Computed values

reaction MoHCp(CO)3* → MoH(cyclo[CCHCHCHCH])(CO)3* + H* on Mo(110) by rev-vdW-DF2 (remark: this method missed its lab check; a much lower path may exist; it probably has a faster way to split) => reaction barrier measured from the adsorbed reactant 1.72 eV, Ea,app (from the gas-phase reactant) -3.75 eV
the reaction Ru(EtCp)2* → Ru(EtCp)* + (EtCp)* on Ru(10-11) by r2SCAN+rVV10//rev-vdW-DF2 (remark: the same calculation in rev-vdW-DF2 missed its lab check; the saddle is mainly another motion than the bond's breaking) => reaction barrier measured from the adsorbed reactant 1.42 eV, Ea,app (from the gas-phase reactant) -0.65 eV
H transfer from adsorbed Cp to the Al/Rh-terminated RhAl(110) surface to form cyclo[CCHCHCHCH]* and H* by RPBE//rev-vdW-DF2 => reaction barrier measured from the adsorbed reactant 0.96 eV
*CH3CHCH2 → *CH2CHCH2 + *H on CoSi2(111) (Si-terminated) by RPBE//rev-vdW-DF2 (remark: the reactant is unbound in this method, so this means little) => reaction barrier measured from the adsorbed reactant 0.61 eV
the reaction CH3C(O)CHC(CH2)O* → CH3C(CH)O* + CH2CO* on Si-terminated MnP-type RhSi(011) (axes b < a < c) by r2SCAN+rVV10//rev-vdW-DF2 (remark: the same calculation in rev-vdW-DF2 missed its lab check) => reaction barrier measured from the adsorbed reactant 1.30 eV
SiClOCH(CH3)2* → SiOCH(CH3)2* + Cl* on C49 TiSi2(021) (Si-terminated, a < c < b setting) by RPBE//rev-vdW-DF2 (remark: the surface itself rearranges; the barrier may be too low, as DFT didn't follow the whole path) => reaction barrier measured from the adsorbed reactant 0.48 eV
*SiF2CH3 → *SiFCH3 + *F on NbSi2(10-12) (Si-terminated) by RPBE//rev-vdW-DF2 => reaction barrier measured from the adsorbed reactant 0.55 eV
reaction cyclo[C(CH3)(O)CHCHCHCH]* → (MeCp)* + O* on Rh(111) by rev-vdW-DF2 (remark: this method missed its lab check) => reaction barrier measured from the adsorbed reactant 0.45 eV